DFT results

* L12 LaSn3 (Pm-3m), r2SCAN structure: HSE06 product ρλ of resistivity and mean free path (constant mean free path) 9.67 ×10⁻¹⁶ Ω m²
* Pt$_{2}$LuSi$_{2}$ (I4/mmm, tetragonal): TASK (remark: not checked against measurements; the lattice has imaginary phonons at 295 K in one or more functionals) product ρλ of resistivity and mean free path (constant mean free path, along a) 12.7 ×10⁻¹⁶ Ω m², product ρλ of resistivity and mean free path (constant mean free path, along c) 9.18 ×10⁻¹⁶ Ω m², product ρλ of resistivity and mean free path (constant mean free path, averaged over directions) 11.3 ×10⁻¹⁶ Ω m²
* AlPdLi$_{2}$ (F$\bar{4}$3m, cubic), cell and coordinates from the r²SCAN meta-GGA: LAK product ρλ of resistivity and mean free path (constant mean free path) 8.20 ×10⁻¹⁶ Ω m²
* C14 Be$_{2}$Re: PBEsol (remark: not checked against measurements) product ρλ of resistivity and mean free path (constant mean free path, along a) 11.0 ×10⁻¹⁶ Ω m², product ρλ of resistivity and mean free path (constant mean free path, along c) 7.44 ×10⁻¹⁶ Ω m², product ρλ of resistivity and mean free path (constant mean free path, averaged over directions) 9.51 ×10⁻¹⁶ Ω m²
* CuS2 (Pa-3), r2SCAN structure: HSE06 product ρλ of resistivity and mean free path (constant mean free path) 12.9 ×10⁻¹⁶ Ω m²
* Al$_{3}$Ru$_{4}$B$_{2}$ (P4/mmm, tetragonal), cell and coordinates from the r²SCAN meta-GGA: HSE06 product ρλ of resistivity and mean free path (constant mean free path, along a) 32.5 ×10⁻¹⁶ Ω m², product ρλ of resistivity and mean free path (constant mean free path, along c) 20.5 ×10⁻¹⁶ Ω m², product ρλ of resistivity and mean free path (constant mean free path, from the conductivity's mean over directions) 27.2 ×10⁻¹⁶ Ω m²
* V$_{3}$B$_{2}$ (P4/mbm, tetragonal): HSE06 (remark: not checked against measurements; this method has a lower state, which isn't used) product ρλ of resistivity and mean free path (constant mean free path, along a) 19.7 ×10⁻¹⁶ Ω m², product ρλ of resistivity and mean free path (constant mean free path, along c) 10.5 ×10⁻¹⁶ Ω m², product ρλ of resistivity and mean free path (constant mean free path, averaged over directions) 15.3 ×10⁻¹⁶ Ω m²
* Rh$_{5}$Ge$_{3}$ (Pbam, orthorhombic), geometry optimized at the r²SCAN level, axis convention c < a < b: HSE06 product ρλ of resistivity and mean free path (constant mean free path, along a) 18.2 ×10⁻¹⁶ Ω m², product ρλ of resistivity and mean free path (constant mean free path, along b) 30.0 ×10⁻¹⁶ Ω m², product ρλ of resistivity and mean free path (constant mean free path, along c) 17.5 ×10⁻¹⁶ Ω m², product ρλ of resistivity and mean free path (constant mean free path, from the conductivity's mean over directions) 20.7 ×10⁻¹⁶ Ω m²
* V$_{2}$B$_{3}$ (Cmcm, orthorhombic), geometry optimized at the r²SCAN level, axis convention c < a < b: PBEsol product ρλ of resistivity and mean free path (constant mean free path, along a) 10.6 ×10⁻¹⁶ Ω m², product ρλ of resistivity and mean free path (constant mean free path, along b) 13.1 ×10⁻¹⁶ Ω m², product ρλ of resistivity and mean free path (constant mean free path, along c) 7.90 ×10⁻¹⁶ Ω m², product ρλ of resistivity and mean free path (constant mean free path, from the conductivity's mean over directions) 10.1 ×10⁻¹⁶ Ω m²
* tungsten diarsenide (C2/m, monoclinic), r2SCAN-optimized geometry with lattice parameters b < c < a: LAK product ρλ of resistivity and mean free path (constant mean free path, from the conductivity's mean over directions) 25.2 ×10⁻¹⁶ Ω m²
* IrGe$_{4}$ (P3$_{1}$21, trigonal), cell and coordinates from the r²SCAN meta-GGA: r2SCAN product ρλ of resistivity and mean free path (constant mean free path, along a) 76.2 ×10⁻¹⁶ Ω m², product ρλ of resistivity and mean free path (constant mean free path, along c) 22.7 ×10⁻¹⁶ Ω m², product ρλ of resistivity and mean free path (constant mean free path, from the conductivity's mean over directions) 42.7 ×10⁻¹⁶ Ω m²
* AlNbNi$_{2}$ (Fm$\bar{3}$m, cubic): TASK (remark: not checked against measurements; the lattice has imaginary phonons at 295 K in one or more functionals) product ρλ of resistivity and mean free path (constant mean free path) 12.6 ×10⁻¹⁶ Ω m²